Calculated properties

Formula, Space group, System, Method, Remark, Result
6H-Ba3SrTa2O9, -, hole transport, HSE06 + SOC, "The holes are so heavy that they may hop rather than move in bands, which the calculation assumes", Seebeck coefficient at 900 K (doping 1e+18 per cm³) 854 μV/K; Seebeck coefficient at 900 K (doping 1e+19 per cm³) 656 μV/K; Seebeck coefficient at 900 K (doping 1e+20 per cm³) 457 μV/K; Seebeck coefficient at 900 K (doping 1e+21 per cm³) 258 μV/K
cobalt arsenide sulfide (CoAsS), "Pmn21, #31", -, r2SCAN, "may be too low, without LO-TO splitting", highest phonon frequency 396 cm-1